{"compound": "subsurface interstitial H under the Mo/Si-terminated tetragonal MoSi2(110) surface", "system": "1.9 H atoms/nm², most stable site 2.15 to 4.3 Å deep", "method": "rev-vdW-DF2", "height of the hydrogen atom over the uppermost atoms of the pristine surface [angstrom]": -3.37, "closest hydrogen–silicon contact distance [angstrom]": 1.79, "closest hydrogen–molybdenum contact distance [angstrom]": 1.84, "net Bader charge of H [e]": -0.54}
{"compound": "one hydrogen atom incorporated on the silicon sublattice of CoSi2 at 1.9 Å below the Co/Si-terminated (110) face", "method": "rev-vdW-DF2", "height of the hydrogen atom over the uppermost atoms of the pristine surface [angstrom]": -2.20, "displacement Δr of H from its nominal lattice site [angstrom]": 0.41, "closest hydrogen–cobalt contact distance [angstrom]": 1.70, "net Bader charge of H [e]": -0.23, "Δr_max (host atoms) [angstrom]": 1.00}
{"compound": "saddle-point configuration for an inward H hop at the (Al,Ru)-terminated RuAl(110) surface", "system": "H overlayer of areal density 10.5 nm⁻² (8 atoms per cell), most weakly held atom between its optimal sites on the surface and no more than 2.15 Å beneath it, remainder left adsorbed", "method": "rev-vdW-DF2", "height of the hydrogen atom over the uppermost atoms of the pristine surface [angstrom]": -0.81, "closest hydrogen–ruthenium contact distance [angstrom]": 1.65, "closest hydrogen–aluminum contact distance [angstrom]": 1.96, "distance between H and its nearest H neighbour in the adsorbed layer [angstrom]": 2.94, "net Bader charge of H [e]": -0.46}